First-principles data

At the r2SCAN+rVV10 level, 1L-PtSTe/1L-WSSe shows a binding energy per unit area of 16.0 meV/Å², a vertical distance between the layers of 3.74 Å and an interlayer dipole step of -0.00913 eV.
At the r2SCAN+rVV10 level, 1L-MoTeS/1L-Mo0.25W0.75S2 shows a binding energy per unit area of 17.9 meV/Å², a vertical distance between the layers of 3.36 Å and an interlayer dipole step of 0.0686 eV.
At the r2SCAN+rVV10 level, 1L-PtSeS/1L-WS2 shows a binding energy per unit area of 16.2 meV/Å², a vertical distance between the layers of 3.40 Å and an interlayer dipole step of 0.0705 eV.
According to r2SCAN+rVV10, 1L-PtSeTe/1L-MoSe2 has a binding energy per unit area of 15.9 meV/Å², a vertical distance between the layers of 3.66 Å and an interlayer dipole step of -0.0648 eV.